DFT results

B_Al–O_N complex at the 180° domain wall lying in the (11-20) plane of wurtzite AlN, the armchair inversion boundary, charge +1, defect at (0.333, 0.667, 0) and (-0.333, 0.333, 0) of the non-polar parent's cell, one defect per 107 Å² of wall
functional: r2SCAN+rVV10
smallest O bond length, lower-energy domain: 1.83 angstrom
Bader charge on O in the energetically favoured domain: -1.75 e